{"compound": "β-Si3N4(0001) surface terminated with 6.0 NH2 and 6.0 NH per nm²", "system": "band of the Si-N stretch of NH2 bonded to Hf and Si (mixed with the motion of the slab's own bonds; 5 modes per cell) at the reacting site before the step N-HfCl3* + N2H4 → N-HfCl2(NHNH2)* + HCl (earlier: HfCl4 binds at N-H and loses Cl as HCl), lateral cell size 1.5 nm²", "method": "GGA-PBEsol", "mean length of the stretching bonds [Å]": 1.764}
{"compound": "zinc blende Zn0.67Mg0.33O with Ga on 4.17% of the cation sites and compensating vacancies on 2.08% of the cation sites", "system": "stress-free, one quasi-random Zn29Mg16Ga2O48 cell", "method": "r2SCAN meta-GGA", "remark": "not checked against measurements", "lattice constant a [Å]": 4.555}
{"compound": "gaseous NCl2Br", "system": "name: bromodichloroamine", "method": "G0W0@ωB97X-D3(BJ)//ωB97X-D3(BJ)", "remark": "not checked against measurements", "binding energy of occupied level 9 (counted from the highest, with levels of like energy grouped) [eV]": 22.0, "binding energy of occupied level 10 (counted from the highest, with levels of like energy grouped) [eV]": 25.6, "binding energy of occupied level 11 (counted from the highest, with levels of like energy grouped) [eV]": 26.4, "binding energy of occupied level 12 (counted from the highest, with levels of like energy grouped) [eV]": 30.7}
{"compound": "Y on the Hf sublattice at the 180° domain boundary on (010) in polar orthorhombic HfO2 (Pca2_1, No. 29)", "system": "with the tetragonal pattern reversed and the polar layers in register, which is locally Pbca, at -2% biaxial strain across the polar axis, charge -1, defect at (0, 0, 0) of the non-polar parent's cell, one defect per 52 Å² of wall", "method": "LDA on r²SCAN+rVV10 geometries", "remark": "not checked against measurements; uncorrected for its images' field, which can attract the wall", "binding energy to the wall (positive if they attract) [eV]": 0.033, "size of its energy difference between the two domains [eV]": 0.000}
{"compound": "a-In–Ga–Zn–O with cation ratio In:Ga:Zn = 5:1:6", "system": "In atom (bonded to 4 O and 1 H; to 5 O without the defect; 2.00 Å from the defect) at an O vacancy holding one H (charge +1; as H on metal; the missing O was bonded to 3 In and 1 Zn; nearest metals Zn at 2.0 Å, In at 2.3 Å, In at 2.4 Å, In at 2.8 Å and In at 2.8 Å)", "method": "r2SCAN meta-GGA", "remark": "not checked against measurements; a learned potential made the glass; without the cell's charged background, about 0.2 eV higher per unit of positive charge; with the core hole its sign may differ", "initial-state In 1s binding-energy shift (relative to its element's mean in the defect-free film) [eV]": 0.05, "initial-state In 1s binding-energy shift (relative to the same atom without the defect) [eV]": 0.11}
{"compound": "rutile O2Sn", "space_group": "P42/mnm, No. 136", "system": "Zn_Sn-H_i complex, charge 0, spin 1/2, about C1 symmetry, nucleus: Sn with 6 O at 2.01 to 2.07 Å, 4.72 Å from the atom with the most spin", "method": "DD-PBE0 on HSE06 geometries", "net spin on the atom (in its Voronoi cell) [electrons]": 0.000}
{"compound": "KTaO3 crystallized in a perovskite lattice", "system": "(110) film at -2% biaxial strain, space group Cmmm", "method": "r²SCAN+rVV10", "remark": "not checked against measurements", "mean bond length of K [Å]": 2.789, "shortest bond of K [Å]": 2.759, "effective coordination number of K": 12.0, "largest displacement of K from its ideal site [Å]": 0.00, "mean bond length of Ta [Å]": 1.973, "shortest bond of Ta [Å]": 1.951}
{"compound": "calcium and hafnium co-doped AlN, hexagonal BN-like polymorph with planarity enforced, 16.7% and 16.7% of cation sites respectively", "system": "in-plane cell vectors of the wurtzite phase's (0001) plane scaled by -1% biaxial strain, one special quasi-random Al32Ca8Hf8N48 cell", "method": "HSE06 on r²SCAN+rVV10 geometries", "remark": "not checked against measurements", "highest filled level relative to the wurtzite film's (aligned at the anions) [eV]": 0.28, "lowest empty level relative to the wurtzite film's (aligned at the anions) [eV]": -0.27}
{"compound": "a-In–Ga–Zn–O with cation ratio In:Ga:Zn = 1:4:1", "system": "O atom (bonded to 2 Ga and 1 Zn at 1.81 to 2.09 Å), non-defective cell, melt-quench realization 5", "method": "r2SCAN meta-GGA", "remark": "such values missed their lab check; a learned potential made the glass", "quadrupole coupling C_Q of ¹⁷O [MHz]": 4.43, "field-gradient asymmetry η": 0.48}
{"compound": "a-In–Ga–Zn–O with cation ratio In:Ga:Zn = 1:1:2", "system": "O atom (bonded to 2 In and 1 Ga; 3.75 Å from the defect) at an O vacancy with one H 4.3 Å away (charge -1; as H on metal; the missing O was bonded to 2 In and 2 Zn; the metals nearest to the vacant site are In at 1.7 Å, Zn at 1.9 Å, Zn at 2.0 Å, Zn at 2.6 Å and Zn at 3.3 Å)", "method": "r2SCAN meta-GGA", "remark": "such values missed their lab check; a learned potential made the glass; it may ionize in a larger cell; metals trap two of the electrons, and in HSE06 such forms are almost never as stable as charge +1; includes a lasting rearrangement of the glass", "quadrupole coupling C_Q of ¹⁷O [MHz]": 3.60, "field-gradient asymmetry η": 0.56}
{"compound": "amorphous MgSiO3", "system": "one triplet O2 molecule", "method": "r²SCAN+rVV10", "remark": "not checked against measurements; a learned potential made the glass; the search can miss sites where the gas takes an electron or reacts; in some cells a lower path may be missing, or counted from a lower form of the glass, or the gas is partly an ion, which semilocal DFT favours", "barrier to permeation (highest point of the easiest path through the glass, relative to the free gas, median over 5 cells) [eV]": 2.62, "barrier to permeation with zero-point energy (highest point of the easiest path through the glass, relative to the free gas, median over 5 cells) [eV]": 2.67, "barrier to diffusion (highest point of the easiest path through the glass, relative to the lowest site, median over 5 cells) [eV]": 2.35, "barrier to diffusion with zero-point energy (highest point of the easiest path through the glass, relative to the lowest site, median over 5 cells) [eV]": 2.38}
{"compound": "AsGa", "system": "N_As-Si_As complex, charge -1, Cs symmetry, local vibrational mode: the 5th highest of 6, mainly a stretch of Ga-Si", "method": "r2SCAN meta-GGA", "harmonic wavenumber [cm-1]": 376, "harmonic wavenumber (³⁰Si in place of ²⁸Si at the defect's Si) [cm-1]": 367}